gas-phase electron-impact dissociative ionization e + MoCl(CO)3 → MoCl(CO)2⁺ + CO + 2e
functional: r2SCAN-D4//ωB97X-D3(BJ)
remark: not checked against measurements; a ground state's spin is unsure
reaction threshold energy from thermochemistry at 0 K: 10.06 eV

single C adatom on a freestanding 1T-HfS2 monolayer
functional: HSE06
most stable charge state for EF at midgap: 0.00 e
q_max (stable charge states): 2 e
lower limit of the stable charge-state range: 0.00 e

hydroxylated (0001) surface of α-Al2O3 at a bridging OH coverage of 15.3 nm⁻², band of the Al-O stretch of OH bonded to two Al (mixed with the motion of the slab's own bonds; one mode per cell) at the reacting site after the step O-H* + SiMe2(NMe2)2 → O-SiMe2(NMe2)* + HNMe2, 1.4 nm² cell
functional: r2SCAN+rVV10
remark: such values missed their lab check in r2SCAN+rVV10; the product may have lower forms; less sure, as it couples to atoms that were held
harmonic frequency: 660 cm⁻¹

splitting of adsorbed SiHCl into adsorbed SiCl and one hydrogen adatom on the silicon-terminated (10-11) plane of hexagonal MoSi2
functional: RPBE//rev-vdW-DF2
remark: an earlier saddle may be higher; no saddle was found on the path
top of the proposed energy profile, referenced to the adsorbed reactant: 0.06 eV

H-terminated Si0.5Ge0.5(100)-(2×1) (one H per dimer atom), band of the bend of GeH bonded to Ge and two Si (2 modes per cell) at the reacting site after the step Si-H* + HfCl4 → Si-HfCl3* + HCl, 1.2 nm² cell
functional: PBEsol
remark: one random arrangement of the alloy; the product may have lower forms
intensity-weighted mean harmonic frequency: 536 cm⁻¹

reaction SiF3(OAc)(g) + e⁻ → SiF2(OAc)(g) + F⁻(g)
functional: ωB97M-V//ωB97X-D3(BJ)
remark: not checked against measurements
reaction threshold energy from thermochemistry at 0 K: 3.67 eV

anatase TiO2 with 1 Si for Ti in 8 formula units, stress-free, space group P-42m, the ideal anatase cell's axes a ≤ b
functional: PBEsol
remark: the same calculation in r2SCAN+rVV10 missed its lab check
soft-mode frequency (E ∥ a): 260 cm⁻¹
soft-mode frequency ωs in the b direction: 260 cm⁻¹
ω_soft (E ∥ c): 231 cm⁻¹
relative weight of the soft mode in the phonon part of the permittivity (E ∥ a): 0.29
soft-mode fraction of the ionic dielectric constant along b: 0.29
fractional soft-mode contribution to ε_ion along c: 0.12

isolated neutral Ba–W diatomic system, lowest electronic state found, classical scattering by the repulsive part of the potential, W striking Ba at rest, by laboratory energy
functional: scalar-relativistic r2SCAN
remark: not checked against measurements
Sn(E = 234 eV): 657 eV Å²
Sn(E = 702 eV): 1290 eV Å²
Sn(E = 2339 eV): 2490 eV Å²
Sn(E = 7016 eV): 4200 eV Å²

baddeleyite-type hafnium(IV) oxide, Fe_Hf, charge -1, 5 unpaired electrons, no free-carrier scattering, 1e20 defects/cm³, averaged over directions
functional: HSE06 (partly with r2SCAN force constants) + T-matrix and Boltzmann transport
remark: the same calculation in r2SCAN missed its lab check on dopants that give free carriers; leaves out scattering by the defect's spin or reorientation; the host's anharmonic force constants fit less well than usual
lattice thermal conductivity at 300 K with defect scattering from the mass difference only: 12.4 W/m-K

an extra Zn atom in amorphous Ta36Si14N50, relaxed from the largest voids, mean over sites
functional: r2SCAN
remark: not checked against measurements; a learned potential made the glass; the glass settled further at some sites
solution energy referenced to bulk Zn: 0.80 eV

ZrF4⁻ formation by DEA to ZrF4·THF with loss of THF in the gas phase, thf: tetrahydrofuran
functional: ωB97M-V//ωB97X-D3(BJ)
remark: not checked against measurements
reaction threshold energy from thermochemistry at 0 K: 0.45 eV

a shorted capacitor of polar (Pca21) Hf0.5Zr0.5O2 (111) between V-ended VN(111) electrodes, 6 cation planes thick, ordered alloy, rock-salt VN strained to fit the film, abrupt single-domain model, polarization counted from cubic fluorite
functional: LDA on r2SCAN+rVV10 geometries
remark: the same calculation in r2SCAN+rVV10 missed its lab check; the electrode is strained by up to 6.9%; an electrode reconstructed; includes any change in the interface's bonding
change in electron Schottky barrier height on polarization reversal (P away from minus toward the electrode): 0.10 eV